DFT results

formula & space group & case & theory & remark & result \\
\hline
Sc2CuAgSe4 & Cm & at 1.5 GPa & HISS & - & calculated band gap 2.2 eV \\
MgPtIn & F4̄3m & - & LDA & - & elastic constant C44 24.22 GPa; Poisson's ratio (Hill average) 0.385; longitudinal speed of sound in a polycrystal 3.836 km/s; transverse speed of sound in a polycrystal 1.660 km/s; elastic Debye temperature 204.8 K \\
Hf₂Mn & I4/mmm & constrained to the Ta₂Mn lattice & r2SCAN+rVV10 & - & density of states within about 0.2 eV of the Fermi level 0.991 states/eV per atom; mean Fermi velocity 3.374 10⁵ m/s \\
YScSb & P4/nmm & - & HSE06 & - & lowest optical phonon at the zone centre (negative if imaginary) 86.94 cm⁻¹ \\
TaNbRuCu & P2/m & - & r2SCAN+rVV10 & - & energy of formation -0.1 eV per atom \\
CdAg₂SnTe₄ & I4̄2m & - & PBEsol & - & shear modulus (Hill average) 13.40 GPa; Young's modulus (Hill average) 36.54 GPa; elastic constant C11 55.43 GPa; elastic constant C12 39.29 GPa; elastic constant C13 39.31 GPa; elastic constant C33 55.00 GPa \\
BaSrCdP₂ & Cmc2₁ & - & r²SCAN & doubtful & mean electron mass 0.22 electron masses \\
RbMg4P2As & P4/mmm & - & LDA & - & energy of formation -0.7 eV per atom \\